1. K4SiGeP4 [I222]: GGA-PBEsol formation energy -0.44 eV/atom
2. RuIr [P-6m2, hexagonal]: r²SCAN formation energy -0.03 eV/atom
3. Ca2PdAgP2 [P-6m2, hexagonal]: rVV10 formation energy -0.86 eV/atom
4. Hf6MoW2Pd3 [Cmmm, orthorhombic]: GGA-PBEsol (remark: doubtful: it relaxed to a cell whose proportions differ from the given one's by over 8%) formation energy -0.39 eV/atom
5. ZnWF6 [R-3, rhombohedral]: GGA-PBEsol formation energy -2.21 eV/atom
6. FrK4Br5 [Immm, orthorhombic]: PBEsol+SOC (remark: doubtful: it includes the strain energy of another functional's geometry) formation energy -1.82 eV/atom
7. Sn2Si3 [C2/m, monoclinic]: optPBE-vdW (remark: doubtful: it includes the strain energy of another functional's geometry) formation energy 0.13 eV/atom
8. MgPt2Si2 [C2/m]: HSE formation energy -0.80 eV/atom
9. Ni3In2Ag [P6/mmm, hexagonal]: MACE-MPA-0 (machine-learned potential) formation energy 0.03 eV/atom
10. Au4Ag3 [I4/mmm]: HSE formation energy -0.03 eV/atom
11. Mn2PtPd [P4/mmm, tetragonal]: r²SCAN (remark: not the ground state) formation energy -0.59 eV/atom
12. CsSrCO3F [P-6m2, hexagonal]: SevenNet-0 (machine-learned potential) formation energy -2.45 eV/atom